Task: estimate the r2SCAN result for a neutral Ir vacancy (site 2 of 2) in Ir3Pt in I4/mmm, no. 139 (supercell size: 32 atoms).
Answer: density of states within about 0.4 eV of the Fermi level 1.069 states/eV per atom